We ran DFT-r2SCAN on ErRuGa₃ (Pm3̄m) and found that its interband ε2 (3 eV) is 14 and its interband ε2 (5 eV) is 11.

When Ca2Ni4GaP3 (P-4m2) is calculated with DFT-r2SCAN, the states at the Fermi level per eV per atom of its element (Ca 3d) is 0.34, the states at the Fermi level per eV per atom of its element (Ni 3d) is 0.70, the states at the Fermi level per eV per atom of its element (Ga 4s) is 0.056, the states at the Fermi level per eV per atom of its element (Ga 4p) is 0.36 and the states at the Fermi level per eV per atom of its element (P 3p) is 0.43.